crystal; case; functional; remark; result
polar Pca2₁ phase of ZrO₂ with 3.12 cat.% Sr and compensating vacancies on 1.56% of O sites; (001) film at -2% biaxial strain, one quasi-random Zr31SrO63 cell, single domain, axis 1 the long one and 3 along the polarization as counted from fluorite; r2SCAN+rVV10; functionals disagree widely; "clamped-ion piezoelectric constant e33 0.64 C/m²; internal-strain part of the piezoelectric constant e33 -1.69 C/m²"
calcium- and zirconium-codoped wurtzite AlN, with 16.7% and 16.7% of cation sites occupied, respectively; (0001) film at -1% biaxial strain, one quasi-random Al32Ca8Zr8N48 cell, single domain; r2SCAN+rVV10; -; "clamped-ion piezoelectric constant e33 -0.59 C/m²; internal-strain part of the piezoelectric constant e33 2.18 C/m²; clamped-ion elastic constant C33 377 GPa"
polar Pca2₁ phase of HfO₂ with 3.12 cat.% Ca and compensating vacancies on 1.56% of O sites; (001) film at +1% biaxial strain, one quasi-random Hf31CaO63 cell, single domain, axis 1 the long one and 3 along the polarization as counted from fluorite; r2SCAN+rVV10; -; "clamped-ion piezoelectric constant e33 0.56 C/m²; internal-strain part of the piezoelectric constant e33 -2.15 C/m²; clamped-ion elastic constant C33 435 GPa"
polar Pca2₁ phase of ZrO₂ with 6.25 cat.% Gd and compensating vacancies on 1.56% of O sites; (001) film at -1% biaxial strain, one quasi-random Zr30Gd2O63 cell, single domain, axis 1 the long one and 3 along the polarization as counted from fluorite; r2SCAN+rVV10; functionals disagree widely; "clamped-ion piezoelectric constant e33 0.63 C/m²; internal-strain part of the piezoelectric constant e33 -1.46 C/m²"